Calculated properties

We ran rev-vdW-DF2 on Pd in place of one Co atom 4.3 Å below the Co/Si-terminated CoSi(100) surface and found that its height of Pd above the clean surface's top atoms is -4.32 Å, its displacement of Pd from the lattice site is 0.02 Å, its distance from Pd to the nearest Si is 2.42 Å, its distance from Pd to the nearest Co is 2.72 Å, its Bader charge of Pd is -0.87 e and its largest displacement of a host atom is 0.13 Å.
We ran rev-vdW-DF2 on Pd in place of one Ir atom 2.2 Å below the stepped Ir(211) surface and found that its height of Pd above the clean surface's top atoms is -2.29 Å, its displacement of Pd from the lattice site is 0.05 Å, its distance from Pd to the nearest Ir is 2.68 Å, its Bader charge of Pd is 0.05 e and its largest displacement of a host atom is 0.03 Å.
We ran rev-vdW-DF2 on Pd in place of one N atom 2.1 Å below the TiN(100) surface and found that its height of Pd above the clean surface's top atoms is -1.52 Å, its displacement of Pd from the lattice site is 0.62 Å, its distance from Pd to the nearest Ti is 2.25 Å, its Bader charge of Pd is -1.02 e and its largest displacement of a host atom is 0.90 Å.
We ran rev-vdW-DF2 on Pd in place of one Ir atom 4.4 Å below the Al/Ir-terminated IrAl(110) surface and found that its height of Pd above the clean surface's top atoms is -4.41 Å, its displacement of Pd from the lattice site is 0.01 Å, its distance from Pd to the nearest Al is 2.62 Å, its distance from Pd to the nearest Ir is 2.97 Å, its Bader charge of Pd is -1.27 e and its largest displacement of a host atom is 0.04 Å.